DFT results

IrAsSe (space group P2₁3) | r²SCAN | ρ 10.79 g/cm3 | decomposition energy (negative if stable) 8 meV atom⁻¹ | E_coh per atom 4.78 eV atom⁻¹; vs expt.: IrAsSe (pyrite-type derivative): density = 10.97 g/cm³ (298 K, X-ray density)
barium bismuth oxide Ba₄Bi₂O (space group I4/mmm) | r²SCAN | shear modulus 21 GPa | Young's modulus 54 GPa
Ag2In2SeS3 (space group C2), gap: HSE06, wavelength: 589, thickness: 500 | r²SCAN | calculated E_P at the smallest direct gap 1.86 eV
Ti-Rh compound Ti₄Rh₃ (space group R3̄) | r²SCAN | average vacancy-set energy 0.80 eV
SrPd4Bi2 (space group P42/mnm) | r²SCAN | heat of formation -0.47 eV atom⁻¹
Ti3Ir3Al2 (space group R3m) | r²SCAN | ρ 11.03 g/cm3 | decomposition energy (negative if stable) 19 meV atom⁻¹ | E_coh per atom 6.29 eV atom⁻¹
Mg₄TeSe₂S (space group P4̄m2) | vdW-DF3-opt2 | ρ 3.18 g/cm3 | decomposition energy (negative if stable) 44 meV atom⁻¹
strontium gallium arsenide SrGaAs (space group P3m1) | r²SCAN | shear modulus 27 GPa | Young's modulus 67 GPa